Simulation summary

When trigonal ZnBAsO5 (P3121) is calculated with HSE06, the density is 4.639 g/cm^3, the mean NN distance is 1.609 Å, the a-axis lattice constant is 6.372 Å, the c-axis length is 7.056 Å and the mean bond length between the Zn site and its 10 nearest neighbours is 2.535 Å.

When orthorhombic Au2AlInS4 (P2221) is calculated with PBEsol, the density is 6.283 g/cm^3, the mean NN distance is 2.350 Å, the a-axis lattice constant is 5.750 Å, the cell parameter along the b axis is 11.04 Å, the c-axis length is 5.529 Å and the mean bond length between the Al site and its 4 nearest neighbours is 2.278 Å.

When VRuGa (P63/mmc) is calculated with r2SCAN, the density is 9.040 g/cm^3, the mean NN distance is 2.503 Å, the a-axis lattice constant is 4.311 Å, the c-axis length is 5.060 Å and the mean bond length between the Ru site and its 11 nearest neighbours is 2.662 Å.

When Rh4AuMg3 (I4/mmm) is calculated with r2SCAN, the density is 9.492 g/cm^3, the mean NN distance is 2.670 Å, the a-axis lattice constant is 6.200 Å and the c-axis length is 12.41 Å.